Crystal  Space group  System  experiment  Theory  Electron effective mass m* [mₑ]
rock-salt KBr  -  under 2 GPa pressure  KBr (Fm-3m) at ambient pressure: electron mass 0.7 m_e (polaron, cyclotron resonance)  rSCAN  0.36
K2CuSb  Cmcm  +2% biaxial strain in the (001) plane  -  PBEsol  0.39
tetragonal Sr2HfZrO6  #123  in the Ba2HfZrO6 lattice  -  revPBE  0.53
WMo3S3Te5  Pm  -  -  PBEsol  0.67